a single Mo adatom on two layers of pseudomorphic Co on Cu(100)
functional: transition-state theory on r²SCAN+rVV10 with PBEsol's prefactor
remark: not checked against measurements; functionals disagree on its spin; the added element's arrangement is assumed; the prefactor is assumed, and may be tenfold off
exchange rate per path with a surface atom at 25 °C: 0.00031 s⁻¹
exchange rate per path with a surface atom at 100 °C: 0.45 s⁻¹
exchange rate per path with a surface atom at 250 °C: 1800 s⁻¹
exchange rate per path with a surface atom at 400 °C: 180000 s⁻¹